First-principles data

formula, case, method, remark, binding energy (positive if bound) relative to interstitial H 4.9 Å into the amorphous Al2O3 (Fermi level at mid-gap of bixbyite In2O3) [eV]
an O vacancy with added H near the interface of amorphous Al2O3 on bixbyite In2O3(001), 1.2 Å into the amorphous Al2O3 from interface 1, DFT-r2SCAN, "one site in one model; a lower structure may be missing; the passivant doesn't stay bonded at the defect; binding against interstitial H probably comes from the glass's unlike sites, not an attraction; includes a wider rearrangement of the stack; its depth differs with its charge; not checked against measurements", 0.64